We ran DFT (r2SCAN) on an In atom (with a share of the trapped electrons; neighbours O at 2.06, 2.11 and 2.18 Å; nearest metal Ga at 2.63 Å; 1.62 Å from the defect) at an O vacancy (charge 0; the missing O was bonded to 1 In, 1 Ga and 2 Zn; nearest metals In at 1.6 Å, Ga at 1.9 Å, Zn at 2.1 Å, Zn at 2.1 Å and Zn at 3.5 Å) in a-In–Ga–Zn–O with cation ratio In:Ga:Zn = 1:3:6 (remark: such values missed their lab check, which had only other elements; a learned potential made the glass) and found that its ¹¹⁵In quadrupolar coupling constant C_Q is -274 MHz and its quadrupolar asymmetry is 0.84. When an In atom (bonded to 5 O; to 6 O without the defect; 2.68 Å from the defect) at an O vacancy (charge 0; the missing O was bonded to 3 In and 1 Ga; nearest metals Ga at 1.6 Å, In at 2.0 Å, In at 2.3 Å, In at 2.7 Å and Ga at 3.4 Å) in amorphous In-Ga mixed oxide with a molar In-to-Ga ratio of 3:1 is calculated with HSE06 on r2SCAN geometries (remark: such values missed their lab check, which had only other elements; a learned potential made the glass; it may ionize in a larger cell), the ¹¹⁵In quadrupolar coupling constant C_Q is -205 MHz. When an In atom (bonded to 5 O; 3.50 Å from the defect) at interstitial H (charge -1; as H on metal; nearest metals In at 2.0 Å, In at 2.0 Å, Ga at 2.6 Å, Zn at 3.2 Å and In at 3.3 Å) in amorphous In-Ga-Zn oxide (In:Ga:Zn = 2:3:1) is calculated with DFT (r2SCAN) (remark: such values missed their lab check, which had only other elements; a learned potential made the glass; usually not the lowest form at this charge), the ¹¹⁵In quadrupolar coupling constant C_Q is -290 MHz and the quadrupolar asymmetry is 0.65. When an In atom (bonded to 6 O; 4.00 Å from the defect) at an O vacancy holding one H (charge -1; as H on metal; the missing O was bonded to 2 In, 1 Ga and 1 Zn; nearest metals Zn at 2.0 Å, Ga at 2.1 Å, In at 2.3 Å, In at 2.5 Å and In at 3.2 Å) in a-In–Ga–Zn–O with cation ratio In:Ga:Zn = 3:1:1 is calculated with HSE06 on r2SCAN geometries (remark: such values missed their lab check, which had only other elements; a learned potential made the glass; it may ionize in a larger cell; metals trap two of the electrons, and in HSE06 such forms are almost never as stable as charge +1; the sign means little, as η is near 1), the ¹¹⁵In quadrupolar coupling constant C_Q is -292 MHz. We ran LAK on r2SCAN geometries on an In atom (bonded to 6 O; 3.66 Å from the defect) at an O vacancy (charge +2; the missing O was bonded to 2 In and 2 Zn; nearest metals Zn at 2.1 Å, In at 2.4 Å, Zn at 2.5 Å, In at 2.7 Å and In at 3.2 Å) in amorphous In-Zn mixed oxide with a molar In-to-Zn ratio of 2:1 (remark: such values missed their lab check, which had only other elements; a learned potential made the glass) and found that its ¹¹⁵In quadrupolar coupling constant C_Q is -154 MHz. We ran LAK on r2SCAN geometries on an In atom (bonded to 5 O; 3.90 Å from the defect) at an O vacancy holding two H (charge 0; as two H on metals; the missing O was bonded to 1 In and 2 Ga; nearest metals Ga at 2.0 Å, Ga at 2.1 Å, In at 2.4 Å, In at 2.9 Å and Ga at 3.6 Å) in amorphous In-Ga mixed oxide with a molar In-to-Ga ratio of 2:1 (remark: such values missed their lab check, which had only other elements; a learned potential made the glass) and found that its ¹¹⁵In quadrupolar coupling constant C_Q is 165 MHz. We ran DFT (r2SCAN) on an In atom (bonded to 5 O and 1 H; to 5 O without the defect; 1.88 Å from the defect) at an O vacancy holding one H (charge -1; as H on metal; the missing O was bonded to 1 In and 2 Ga; nearest metals In at 1.9 Å, Ga at 2.0 Å, Ga at 2.8 Å, Ga at 3.5 Å and Ga at 3.6 Å) in amorphous In-Ga mixed oxide with a molar In-to-Ga ratio of 1:5 (remark: such values missed their lab check, which had only other elements; a learned potential made the glass; it may ionize in a larger cell; metals trap two of the electrons, and in HSE06 such forms are almost never as stable as charge +1) and found that its ¹¹⁵In quadrupolar coupling constant C_Q is 259 MHz and its quadrupolar asymmetry is 0.53. When an In atom (bonded to 5 O; 2.86 Å from the defect) at interstitial H (charge +1; as a hydroxyl; nearest metals Zn at 2.2 Å, Zn at 2.6 Å, Ga at 2.7 Å, Ga at 2.8 Å and In at 2.9 Å) in a-In–Ga–Zn–O with cation ratio In:Ga:Zn = 1:2:1 is calculated with LAK on r2SCAN geometries (remark: such values missed their lab check, which had only other elements; a learned potential made the glass; the sign means little, as η is near 1), the ¹¹⁵In quadrupolar coupling constant C_Q is 305 MHz. We ran DFT (r2SCAN) on an In atom (bonded to 5 O; 3.74 Å from the defect) at an O vacancy with one H 2.3 Å away (charge +1; as H on metal; the missing O was bonded to 1 In, 1 Ga and 1 Zn; the metals nearest to the vacant site are In at 2.1 Å, Zn at 2.4 Å, Ga at 3.3 Å, In at 3.5 Å and Zn at 3.7 Å) in reduced-density amorphous InGaZnO4 (ρ = 5.24 g cm⁻³) (remark: such values missed their lab check, which had only other elements; a learned potential made the glass; includes a lasting rearrangement of the glass) and found that its ¹¹⁵In quadrupolar coupling constant C_Q is 255 MHz and its quadrupolar asymmetry is 0.19. When an In atom (bonded to 6 O at 2.14 to 2.30 Å) in amorphous In-Zn mixed oxide with a molar In-to-Zn ratio of 1:3 (defect-free, quenched sample 7) is calculated with HSE06 on r2SCAN geometries (remark: such values missed their lab check, which had only other elements; a learned potential made the glass), the ¹¹⁵In quadrupolar coupling constant C_Q is -183 MHz. We ran LAK on r2SCAN geometries on an In atom (bonded to 4 O and 2 H; to 4 O without the defect; 1.82 Å from the defect) at an O vacancy holding two H (charge 0; as two H on metals; the missing O was bonded to 1 In and 3 Zn; nearest metals Zn at 1.8 Å, In at 1.8 Å, Zn at 2.2 Å, Zn at 2.7 Å and In at 3.2 Å) in amorphous In-Zn mixed oxide with a molar In-to-Zn ratio of 1:2 (remark: such values missed their lab check, which had only other elements; a learned potential made the glass; the sign means little, as η is near 1) and found that its ¹¹⁵In quadrupolar coupling constant C_Q is -194 MHz. We ran DFT (r2SCAN) on an In atom (bonded to 5 O; 3.90 Å from the defect) at an O vacancy (charge 0; the missing O was bonded to 3 Ga; nearest metals Ga at 1.5 Å, In at 2.2 Å, Ga at 2.8 Å, Ga at 2.9 Å and Ga at 3.4 Å) in amorphous In-Ga mixed oxide with a molar In-to-Ga ratio of 1:2 (remark: such values missed their lab check, which had only other elements; a learned potential made the glass) and found that its ¹¹⁵In quadrupolar coupling constant C_Q is 328 MHz and its quadrupolar asymmetry is 0.80. When an In atom (bonded to 6 O; 2.90 Å from the defect) at an O vacancy with one H 3.5 Å away (charge -1; as H on metal; the missing O was bonded to 2 In and 1 Ga; the metals nearest to the vacant site are In at 1.7 Å, In at 1.8 Å, In at 2.1 Å, In at 3.0 Å and In at 3.6 Å) in amorphous In-Ga-Zn oxide (In:Ga:Zn = 4:1:1) is calculated with HSE06 on r2SCAN geometries (remark: such values missed their lab check, which had only other elements; a learned potential made the glass; it may ionize in a larger cell; metals trap two of the electrons, and in HSE06 such forms are almost never as stable as charge +1; the sign means little, as η is near 1), the ¹¹⁵In quadrupolar coupling constant C_Q is 145 MHz. When an In atom (bonded to 5 O at 2.02 to 2.26 Å) in amorphous In-Zn oxide (In:Zn = 1:5) (defect-free, quenched sample 6) is calculated with DFT (r2SCAN) (remark: such values missed their lab check, which had only other elements; a learned potential made the glass), the ¹¹⁵In quadrupolar coupling constant C_Q is -284 MHz and the quadrupolar asymmetry is 0.36. When an In atom (with a share of the trapped electrons; neighbours O at 2.12, 2.24, 2.25, 2.34 and 2.36 Å; nearest metal In at 2.87 Å; 3.97 Å from the defect) at interstitial H (charge -1; as a hydroxyl; nearest metals Ga at 2.3 Å, Zn at 2.6 Å, In at 2.7 Å, Ga at 2.7 Å and Ga at 3.0 Å) in amorphous In-Ga-Zn oxide (In:Ga:Zn = 3:2:1) is calculated with DFT (r2SCAN) (remark: such values missed their lab check, which had only other elements; a learned potential made the glass; it may ionize in a larger cell; metals trap two of the electrons, and in HSE06 such forms are almost never as stable as charge +1), the ¹¹⁵In quadrupolar coupling constant C_Q is -264 MHz and the quadrupolar asymmetry is 0.51. We ran DFT (r2SCAN) on an In atom (bonded to 5 O at 2.05 to 2.21 Å) in amorphous In-Zn mixed oxide with a molar In-to-Zn ratio of 5:1 (defect-free, quenched sample 5) (remark: such values missed their lab check, which had only other elements; a learned potential made the glass) and found that its ¹¹⁵In quadrupolar coupling constant C_Q is -69 MHz and its quadrupolar asymmetry is 0.77. We ran HSE06 on r2SCAN geometries on an In atom (bonded to 4 O and 1 H; to 5 O without the defect; 1.89 Å from the defect) at an O vacancy holding one H (charge +1; as H on metal; the missing O was bonded to 1 In and 2 Ga; nearest metals Ga at 1.6 Å, In at 2.2 Å, Ga at 2.8 Å, In at 3.4 Å and Ga at 3.6 Å) in amorphous In-Ga mixed oxide with a molar In-to-Ga ratio of 1:1 (remark: such values missed their lab check, which had only other elements; a learned potential made the glass; includes a lasting rearrangement of the glass; the sign means little, as η is near 1) and found that its ¹¹⁵In quadrupolar coupling constant C_Q is 269 MHz. We ran LAK on r2SCAN geometries on an In atom (bonded to 6 O; 3.76 Å from the defect) at interstitial H (charge -1; as H on metal; nearest metals In at 1.8 Å, Zn at 1.9 Å, Ga at 2.7 Å, Zn at 2.8 Å and In at 3.6 Å) in a-In–Ga–Zn–O with cation ratio In:Ga:Zn = 2:1:2 (remark: such values missed their lab check, which had only other elements; a learned potential made the glass; usually not the lowest form at this charge; includes a lasting rearrangement of the glass) and found that its ¹¹⁵In quadrupolar coupling constant C_Q is 98 MHz. We ran DFT (r2SCAN) on an In atom (bonded to 5 O; 3.19 Å from the defect) at an O vacancy (charge +2; the missing O was bonded to 2 In and 1 Zn; nearest metals Zn at 2.3 Å, In at 2.3 Å, In at 2.8 Å, In at 3.1 Å and In at 3.2 Å) in amorphous In-Ga-Zn oxide (In:Ga:Zn = 2:1:3) (remark: such values missed their lab check, which had only other elements; a learned potential made the glass) and found that its ¹¹⁵In quadrupolar coupling constant C_Q is -248 MHz and its quadrupolar asymmetry is 0.41. We ran DFT (r2SCAN) on an In atom (bonded to 5 O; to 6 O without the defect; 2.56 Å from the defect) at an O vacancy (charge 0; the missing O was bonded to 3 In; nearest metals In at 1.5 Å, In at 2.2 Å, In at 2.6 Å, In at 3.5 Å and Zn at 3.5 Å) in amorphous In-Ga-Zn oxide (In:Ga:Zn = 5:1:6) (remark: such values missed their lab check, which had only other elements; a learned potential made the glass; includes a lasting rearrangement of the glass; the sign means little, as η is near 1) and found that its ¹¹⁵In quadrupolar coupling constant C_Q is 280 MHz and its quadrupolar asymmetry is 0.94. When an In atom (with a share of the trapped electrons; neighbours O at 2.14, 2.17, 2.19, 2.21 and 2.32 Å; nearest metal In at 3.00 Å; 2.94 Å from the defect) at interstitial H (charge -1; as a hydroxyl; nearest metals In at 2.3 Å, In at 2.6 Å, In at 2.7 Å, In at 2.9 Å and In at 3.0 Å) in In2O3 (amorphous) is calculated with LAK on r2SCAN geometries (remark: such values missed their lab check, which had only other elements; a learned potential made the glass; metals trap two of the electrons, and in HSE06 such forms are almost never as stable as charge +1; includes a lasting rearrangement of the glass), the ¹¹⁵In quadrupolar coupling constant C_Q is -153 MHz and the quadrupolar asymmetry is 0.77. When an In atom (bonded to 5 O; to 6 O without the defect; 2.12 Å from the defect) at an O vacancy (charge 0; the missing O was bonded to 4 In; nearest metals In at 1.4 Å, In at 2.1 Å, In at 2.2 Å, In at 2.5 Å and In at 3.8 Å) in a-In–Ga–Zn–O with cation ratio In:Ga:Zn = 10:1:1 is calculated with HSE06 on r2SCAN geometries (remark: such values missed their lab check, which had only other elements; a learned potential made the glass; it may ionize in a larger cell; the sign means little, as η is near 1), the ¹¹⁵In quadrupolar coupling constant C_Q is -157 MHz. We ran LAK on r2SCAN geometries on an In atom (bonded to 5 O and 1 H; to 6 O without the defect; 2.02 Å from the defect) at an O vacancy holding two H (charge 0; as two H on metals; the missing O was bonded to 2 In, 1 Ga and 1 Zn; nearest metals In at 2.0 Å, In at 2.2 Å, Ga at 2.3 Å, Zn at 2.8 Å and Ga at 3.3 Å) in amorphous In-Ga-Zn oxide (In:Ga:Zn = 3:1:2) (remark: such values missed their lab check, which had only other elements; a learned potential made the glass; includes a lasting rearrangement of the glass; the sign means little, as η is near 1) and found that its ¹¹⁵In quadrupolar coupling constant C_Q is -178 MHz. When an In atom (bonded to 6 O; 3.46 Å from the defect) at interstitial H (charge -1; as H on metal; nearest metals In at 1.9 Å, Zn at 2.0 Å, In at 2.2 Å, In at 3.0 Å and In at 3.4 Å) in amorphous In-Zn oxide (In:Zn = 1:1) is calculated with DFT (r2SCAN) (remark: such values missed their lab check, which had only other elements; a learned potential made the glass; usually not the lowest form at this charge; includes a lasting rearrangement of the glass), the ¹¹⁵In quadrupolar coupling constant C_Q is -105 MHz and the quadrupolar asymmetry is 0.87.